formula & space group & case & method & remark & result & experiment \\
\hline
BiSbSe$_3$ & R3m & 2D sheet, 3 layers thick & DFT (LDA) & doubtful & ionization energy 5.5 eV & - \\
chalcopyrite MgGeP$_2$ & - & Sb$_{\mathrm{Ge}}$, 1 in every 8 substituted & DFT (r2SCAN) & - & substitution energy 1.6 eV & - \\
PtNiGeSi & P2$_1$/m & - & DFT (r2SCAN) & - & volume 14 Å³/atom & - \\
WMo$_2$N$_3$(11$\bar{2}$0) surface & P$\bar{6}$m2 & 7.1 Å thick & DFT (PBE) & - & density of states within about 0.2 eV of the Fermi level 0.601 states/eV per atom & - \\
CrNb2CN2 & Imm2 & (010) surface, 8.6 Å film & DFT (LDA) & - & density of states within about 0.2 eV of the Fermi level 0.583 states/eV per atom; spin polarisation near the Fermi level 12.74 %; largest spin moment on one atom 2.913 μB & - \\
B32 LiCd & - & - & DFT (PBEsol) & - & lattice constant a 6.598 Å & a = 6.701 Å (NaTl type (B32)) \\
ordered NiAs$_{0.5}$Sb$_{0.5}$ & P$\bar{6}$m2 & - & DFT (r2SCAN) & - & density of states within about 0.4 eV of the Fermi level 0.527 states/eV per atom & - \\
WMoS$_2$Se$_2$ & Pm & - & DFT (PBE) & - & hole mass (harmonic mean over directions) 0.821 m_e & - \\
RuCoSi$_2$ & P2$_1$ & - & PET-OMat-S (machine-learned potential) & - & shear modulus (Hill average) 94.50 GPa; Young's modulus (Hill average) 245.5 GPa & - \\
Cs$_2$LiGaH$_5$F & Cm & - & DFT (PBEsol) & - & volume 16 Å³/atom & - \\
ordered HfSe$_{1.5}$S$_{1.5}$ & Pm & 2D sheet, 2 layers thick & PBE+D3(BJ) & - & cleavage energy 0.4 J/m2 & - \\
BaSr$_3$Zr$_2$Sn$_2$O$_{12}$ & I4mm & - & DFT (PBEsol) & - & mean electron effective mass 0.32 m_e & - \\
La$_2$O$_3$ & P6/mmm & N$_{\mathrm{O}}$, +2% (0001) epitaxial strain, dopant fraction 1/18 & PBE+D3 & - & net spin moment of the cell 1 μB; largest spin moment on one atom 0.877 μB & - \\
ordered Ge$_{0.5}$Si$_{0.5}$C & P3m1 & H$_{\mathrm{i}}^{0}$, 36 atoms/cell & DFT (r2SCAN) & - & calculated widest gap near the Fermi level 1.774 eV & - \\
BaCr$_2$As$_2$(101) surface & I4/mmm & 3.9 Å thick & DFT (PBE) & not the ground state & mean distance to the nearest neighbour 2.610 Å; distance between the film's outermost nuclei 2.536 Å; shortest distance between two atoms 2.447 Å & - \\
Cu$_6$GaSn & P$\bar{6}$m2 & V$_{\mathrm{Cu}}^{0}$ (site 2 of 2), 24 atoms/cell & DFT (r2SCAN) & - & density of states within about 0.4 eV of the Fermi level 0.309 states/eV per atom & - \\
orthorhombic ZnGeN2 & Pna21 & (100) surface, 8.3 Å film & DFT (PBEsol) & - & ionization energy 5.6 eV & - \\
ordered W$_{0.75}$Mo$_{0.25}$(010) surface & Immm & 6.7 Å thick & DFT (PBEsol) & - & mean distance to the nearest neighbour 2.666 Å; distance between the film's outermost nuclei 4.307 Å; shortest distance between two atoms 2.664 Å & - \\
ordered BeI$_{0.5}$Br$_{1.5}$ & Cm & - & r2SCAN+D3(BJ) & - & static dielectric constant 4 & - \\
HfSiC$_2$ & P3m1 & - & GLLB-SC & - & mean electron effective mass 0.42 m_e & - \\
Mg$_3$ZnSi$_4$N$_8$ & R$\bar{3}$m & - & DFT (PBE) & doubtful & hole mass (harmonic mean over directions) 0.969 m_e & - \\
SnO & Pmn2$_1$ & - & hybrid DFT (HSE06) & - & calculated smallest direct gap 2.773 eV & SnO (P4/nmm): smallest direct gap 2.27 eV \\
InGa$_3$As$_3$Sb & Cm & - & DFT (PBEsol) & - & lattice constant a 13.78 Å; lattice constant b 4.161 Å; lattice constant c 7.211 Å; β of the conventional cell 99.82 ° & - \\
zinc-blende GaSb & F-43m & neutral Sb-on-Ga antisite, 32-atom cell & DFT (PBE) & - & mean outward shift of the defect site's first shell of neighbours 0.231 Å; largest shift of a host atom 0.231 Å & - \\